DFT results

PtCoZnGa intermetallic in F-43m, No. 216 / GGA-PBEsol (remark: not the ground state) / E_f: -0.37 eV per atom
ZrTi3C4 in Cmmm / GGA-PBEsol / average volume per atom: 10.6 Å^3/atom
CaNbNO2 in P4mm / Hartree-Fock / calculated band gap Eg: 11.56 eV [experiment: CaNbNO2 (perovskite, Pnma): band gap 2.0 eV]
Ba3Sr3As2PBr3 in Cm, No. 8, +1.2% isotropic strain within the (010) plane / MS2 / calculated band gap Eg: 1.59 eV